Task: estimate the r²SCAN+rVV10 result for the 121Sb Mössbauer parameters of InSb3S6 [#36].
Answer: average isomer shift relative to InSb -6.40 mm/s

Task: estimate the r²SCAN result for the 121Sb Mössbauer spectrum of Sb4O4(SO4)(OH)2 [Pca21].
Answer: average isomer shift relative to InSb -5.02 mm/s